Calculated properties

DFT-r2SCAN predicts that CsBeF₃ in Pnma, orthorhombic has an effective electron mass in the c direction of 0.47 m₀, a conduction-band effective mass along b of 0.56 m₀ and a me* along a of 0.57 m₀.

r2SCAN+rVV10 predicts that Na₂TmSbSe₄ in P2/m, monoclinic has a conduction-band effective mass along b of 0.18 m₀, an electron m* at 2° relative to the a axis of 0.35 m₀ and an effective electron mass at 2° to the ab-plane normal of 0.80 m₀.

DFT-r2SCAN gives AgScSe₂ in Cm, monoclinic a conduction-band effective mass along b of 1.3 m₀, an effective electron mass at 9° to the ab-plane normal of 1.3 m₀ and an electron m* at 9° relative to the a axis of 1.9 m₀.

r2SCAN+rVV10 gives Fr₂VS₂ in Ibam, orthorhombic an effective electron mass in the c direction of 1.3 m₀, a conduction-band effective mass along b of 1.4 m₀ and a me* along a of 2.6 m₀.

DFT-r2SCAN predicts that BaSr(SeO3)2 in R-3 has an electron effective mass in the ab plane of 1.9 m₀ and an effective electron mass in the c direction of 5.4 m₀.

DFT-r2SCAN gives Ba2Ag2CoO2Se2 in I4/mmm an electron effective mass in the ab plane of 0.71 m₀ and an effective electron mass in the c direction of 0.52 m₀.

r2SCAN+rVV10 predicts that K₂CaI₂Br₂ in Immm, orthorhombic has a me* along a of 0.32 m₀, a conduction-band effective mass along b of 0.71 m₀ and an effective electron mass in the c direction of 1.2 m₀.

r2SCAN+rVV10 predicts that Rb₂CdBr₄ in P2₁/m, monoclinic has a conduction-band effective mass along b of 0.42 m₀, an electron effective mass me* at 5° from c of 0.43 m₀ and a mn* at 5° to the bc-plane normal of 0.48 m₀.

DFT-r2SCAN predicts that AgNb(PO₄)₂ in C2/m, monoclinic has a conduction-band effective mass along b of 0.73 m₀, a mn* at 4° to the bc-plane normal of 2.7 m₀ and an electron effective mass me* at 4° from c of 15 m₀.

r2SCAN+U predicts that Ba2NdUO6 in C2/m has a conduction-band effective mass along b of 2.0 m₀, an effective electron mass at 12° to the [101̄] direction of 2.5 m₀ and an effective electron mass at 23° to the [101] direction of 4.1 m₀.

r2SCAN+U gives NiSn(SO4)2 in C2/m an effective electron mass at 9° to the [101̄] direction of 5.6 m₀, a conduction-band effective mass along b of 13 m₀ and an effective electron mass at 3° to the [101] direction of 36 m₀.

DFT-r2SCAN gives barium tungstate in I4₁/amd, tetragonal an electron effective mass in the ab plane of 1.1 m₀ and an effective electron mass in the c direction of 1.0 m₀.

r2SCAN+U gives Ba₄Mn₃ThO₁₂ in R3̄m, rhombohedral an electron effective mass in the ab plane of 25 m₀ and an effective electron mass in the c direction of 31 m₀.

DFT-r2SCAN gives K₄TlF₅ in I4/m, tetragonal an electron effective mass in the ab plane of 1.2 m₀ and an effective electron mass in the c direction of 1.1 m₀.

DFT-r2SCAN predicts that BiCrPaO₆ in P3̄1c, trigonal has an electron effective mass in the ab plane of 12 m₀ and an effective electron mass in the c direction of 7.3 m₀.

DFT-r2SCAN gives lanthanum oxyselenide in P3̄m1, trigonal an electron effective mass in the ab plane of 0.98 m₀ and an effective electron mass in the c direction of 1.1 m₀.